ωB97M-V/SMD//B3LYP-D4 predicts that the first intermediate in the aqueous cleavage of the Si-H bond of SiH2(OH)-H by OH⁻ (3 further explicit waters, etchant at 1 mol/L, associative path; at this point: adduct) has a Si-H Wiberg bond order (bond to the leaving group) of 0.87, an intrinsic atomic orbital charge on the central Si of 1.02 e and an intrinsic atomic orbital charge on the leaving H of -0.24 e.
LC-ωPBE + transition-state theory with a kT/h prefactor predicts that V_O near the a-SiO2/1L-MoS2 interface (8.0 Å into the amorphous SiO2 from interface 1, total charge 0, reaction: Si-Si + a free H atom → Si• + H-Si, or a bridge of H) (remark: one path at one site in one model; may include a change elsewhere in the stack; not checked against measurements) has a log10 of the zero-point-corrected reverse rate per second (at 125 °C) of -6.9 and a log10 of the zero-point-corrected reverse rate per second (at 400 °C) of 1.4.
r2SCAN meta-GGA gives an In atom (bonded to 5 O at 2.09 to 2.21 Å) in glassy In2O3 (defect-free, quenched sample 6) (remark: such values missed their lab check, which had only other elements; a learned potential made the glass) a quadrupole coupling C_Q of ¹¹⁵In of 317 MHz and a field-gradient asymmetry η of 0.25.
HSE06 on r2SCAN+rVV10 geometries gives HfO2 with the monoclinic P21/c structure, Y acceptors on 6.25% of the cation sublattice, O-site vacancies (1.56%) providing charge compensation (clamped to the polar phase's (001) plane at -2% biaxial strain, in its own lowest orientation, one quasi-random Hf30Y2O63 cell) (remark: not checked against measurements) an energy relative to the polar Pca21 film of -42.2 meV per formula unit.
PBEsol ΔSCF on HSE06 geometries gives a C atom (bonded to 1 H at 1.10 Å and 3 Si at 1.85 to 1.86 Å; bonded to the added H; 0.7 Å into the 4H-SiC from the interface) at a Si vacancy with added 2 H (charge -1; spin moment 1 μB; 2.1 Å into the 4H-SiC from the interface) in a stack of SiO2 on (11-20)-oriented SiC (4H polytype) (remark: atoms' shifts narrowly missed their lab check; one small model of the interface) an initial-state part of the C 1s shift (relative to the mean line inside the 4H-SiC without the defect) of -0.99 eV and a final-state (screening) part of the C 1s shift (relative to the mean line inside the 4H-SiC without the defect) of 0.49 eV.
HSE06 hybrid DFT gives Mo_Ti in rhombohedral BaTiO3 (remark: this charge state isn't settled) a distance from the Mo atom to its nearest neighbour, O (charge -4) of 2.09 Å and a displacement of the Mo atom from the lattice site (charge -4) of 0.18 Å.
HSE06 on r2SCAN geometries predicts that an O atom (bonded to 1 Ga and 3 Zn; 3.71 Å from the defect) at an O vacancy (charge +2; the missing O was bonded to 2 In and 2 Zn; nearest metals Zn at 2.2 Å, In at 2.2 Å, Zn at 2.6 Å, In at 2.6 Å and Ga at 3.3 Å) in In-Ga-Zn oxide (amorphous, 5:1:6 metal atomic ratio) (remark: such values missed their lab check; a learned potential made the glass) has a quadrupole coupling C_Q of ¹⁷O of -2.01 MHz.
RPBE on r2SCAN geometries gives calcium diffusion via vacancies in TiN [Fm-3m] (on Ti's site, paired with a vacancy of Ti) (remark: not checked against measurements) a solute-vacancy binding energy (positive if they attract) of 0.03 eV.